We ran r2SCAN on P diffusion along the Σ9 (221)[1-10] symmetric tilt grain boundary in fcc Rh (remark: this method missed its lab check) and found that its migration barrier of the pair of substitutional P and a vacancy on Rh sites (along [1-10]) is 0.61 eV, its migration barrier of the pair of substitutional P and a vacancy on Rh sites (along [11-4]) is 1.37 eV and its migration barrier of the P interstitial or interstitialcy (along [1-10]) is 0.77 eV.